Simulation summary

According to the study of doping limits (r2SCAN, against HSE06's band edges), MgZr₄O₉ (C2/m) has a n-type doping limit below the conduction-band bottom of 0.97 eV and a p-type doping limit above the valence-band top of 1.96 eV.
According to DFT (r2SCAN), Y₈Sc₂₃CrO₄₈ (P2) has a formation energy of -3.78 eV per atom.
At the the study of a defect (r2SCAN+rVV10, against HSE06's band edges) level, Ir on Sb's site in SbS2 (C2/m) shows a defect's formation energy in mid-gap, under the growth that favours it of 1.57 eV.
According to DFT (r2SCAN), a (3 1 1)-oriented surface of Ti₂WGa (Fm-3m) has a work function of 3.76 eV.